Computed values

In3AlO6 in R-3, Ga substituting for Al (site 1 of 2), 1 in 4 by DD-r2SCANH → calculated largest energy gap near the Fermi level 4.087 eV, calculated electronic gap between occupied and empty levels 4.087 eV
SrGe2I6, neutral Ge antisite on the I site (GeI) (next to 1 Ge and 2 Sr) in a sheet, 27-atom supercell by HSE06 (remark: doubtful) → calculated largest energy gap near the Fermi level 1.405 eV
ordered In1.5Al0.5Se3 in Cm, P atom occupying a Se lattice site (PSe) (site 2 of 6), site fraction 1/18 by r2SCAN+D3(BJ) → calculated largest energy gap near the Fermi level 0.376 eV, calculated electronic gap between occupied and empty levels 0.376 eV
SnPt4S10 in C2/m, neutral S vacancy (site 1 of 5), 30-atom cell by TASK → calculated largest energy gap near the Fermi level 0.456 eV, calculated electronic gap between occupied and empty levels 0.456 eV
LaF2I in R-3m, neutral F vacancy (6-fold site), 32-atom cell by HSE06+D3(BJ) → calculated largest energy gap near the Fermi level 2.339 eV, calculated electronic gap between occupied and empty levels 1.547 eV, net spin magnetic moment per cell 1 Bohr magnetons, largest local magnetic moment (spin contribution) 0.076 Bohr magnetons
chalcostibite CuSbS2 in Pnma, Au atom occupying a Cu lattice site (AuCu), site fraction 1/8 by HSE06 → calculated largest energy gap near the Fermi level 1.521 eV, calculated electronic gap between occupied and empty levels 1.521 eV [lab value: undoped CuSbS2 (Pnma): band gap = 1.5 eV (approximate)]
CaMn2SnO6 in R3, Ga substituting for Sn, 1 in 4 by r2SCAN+rVV10 → calculated largest energy gap near the Fermi level 0.675 eV, calculated electronic gap between occupied and empty levels 0.000 eV
MgCd4Zn3S8 in P3m1, In substituting for Zn (site 3 of 3), 16.7% In by DD-r2SCANH → calculated largest energy gap near the Fermi level 0.761 eV, calculated electronic gap between occupied and empty levels 0.000 eV
Zn6S2SeTe3 in Cm, neutral Te-site vacancy (VTe) (site 3 of 3), 36-atom supercell by DD-PBE0+SOC → calculated largest energy gap near the Fermi level 1.756 eV, calculated electronic gap between occupied and empty levels 1.756 eV
CuIn2AsSe2 in I-4m2 by HSE06 → calculated largest energy gap near the Fermi level 0.526 eV, calculated electronic gap between occupied and empty levels 0.526 eV
Ag2VPO6 in C2/m, Hf atom occupying a vanadium lattice site (Hf_V), site fraction 1/4 by HSE06 (remark: doubtful) → calculated largest energy gap near the Fermi level 1.719 eV
Chevrel-phase Mo3Se4 by HISS → calculated largest energy gap near the Fermi level 1.711 eV, calculated electronic gap between occupied and empty levels 0.112 eV [lab value: band gap = 0 eV (Chevrel phase, a metal, no gap)]
GaAl3As2P2 in Pm, neutral As-site vacancy (VAs) (next to 4 Al), 32-atom supercell by r²SCAN → calculated largest energy gap near the Fermi level 0.529 eV, calculated electronic gap between occupied and empty levels 0.106 eV
Ga2AlSb3 in P31m, Sn substituting for Al, 1 in 6 by HSE06 → calculated largest energy gap near the Fermi level 0.657 eV, calculated electronic gap between occupied and empty levels 0.000 eV
Hg2Zn4SeTe5 in Cm, neutral Te-on-Hg antisite (next to 2 Se and 2 Te), 36-atom cell by HSE06 → calculated largest energy gap near the Fermi level 1.374 eV, calculated electronic gap between occupied and empty levels 1.374 eV
La3NbO7 in Pnma, Eu atom occupying a La lattice site (EuLa) (6-fold site), site fraction 1/12 by RS-DDH (remark: doubtful) → calculated largest energy gap near the Fermi level 3.732 eV [lab value: undoped La3NbO7 (phase not stated): band gap = 3.9 eV (powder)]
Cd3Hg2SeTe4 in R3m, Cl atom occupying a Te lattice site (ClTe) (next to 1 Cd and 3 Hg), site fraction 1/16 by HSE06 → calculated largest energy gap near the Fermi level 0.471 eV, calculated electronic gap between occupied and empty levels 0.000 eV
Li2MoOF5 in Cm by HSE06 (remark: doubtful) → calculated largest energy gap near the Fermi level 3.345 eV
Fr3HCl2 in P-3m1 by r2SCAN0 → calculated largest energy gap near the Fermi level 4.498 eV, calculated electronic gap between occupied and empty levels 4.498 eV
In7P3As4 in R3, Ge atom occupying an As lattice site (GeAs) (site 2 of 2), site fraction 1/8 by DD-r2SCANH → calculated largest energy gap near the Fermi level 0.401 eV, largest local magnetic moment (spin contribution) 0.114 Bohr magnetons
RbYIn2Cl6 in R3 by DD-RSH-CAM → calculated largest energy gap near the Fermi level 5.453 eV, calculated electronic gap between occupied and empty levels 5.453 eV
SrLuCuSe3 in Cmcm by HSE06 → calculated largest energy gap near the Fermi level 1.987 eV, calculated electronic gap between occupied and empty levels 1.987 eV
Cu2ZnGeTe4 in I-4, Al atom occupying a Ge lattice site (AlGe), site fraction 1/5 by HSE06 (remark: doubtful) → calculated largest energy gap near the Fermi level 0.629 eV, calculated electronic gap between occupied and empty levels 0.000 eV
β-CdC2O4, Si atom occupying a C lattice site (SiC), 8.33% Si-doped by BEEF-vdW → calculated largest energy gap near the Fermi level 2.617 eV, calculated electronic gap between occupied and empty levels 2.617 eV